Calculated properties

We ran DFT-PBEsol on orthorhombic SnGa$_{2}$Sr$_{3}$Si (space group Imm2) and found that its bulk modulus K is 43 GPa.
We ran DFT-PBEsol on tetragonal Zn$_{3}$ZrTi$_{2}$ (space group P4/mmm) and found that its bulk modulus K is 123 GPa.
We ran DFT-HSE06 on monoclinic BiBa$_{2}$SbO$_{5}$ (space group P2$_{1}$) and found that its bulk modulus K is 43 GPa.
We ran DFT-HSE06 on trigonal GaGeP (space group P3m1) and found that its bulk modulus K is 81 GPa.
We ran PET-MAD-S 1.6 (machine-learned potential) on tetragonal HgCsF (space group P4/nmm) and found that its bulk modulus K is 19 GPa.
We ran DFT-PBEsol on HfZr4MoN6 (space group P3m1) and found that its bulk modulus K is 279 GPa.
We ran PET-OMat-S (machine-learned potential) on orthorhombic RuCu$_{3}$Ni$_{2}$Pt$_{2}$ (space group Fmmm) and found that its bulk modulus K is 187 GPa.
When monoclinic Ga$_{3}$In$_{3}$Sb$_{2}$As$_{4}$ (space group Cm) is calculated with DFT-PBEsol, the bulk modulus K is 55 GPa.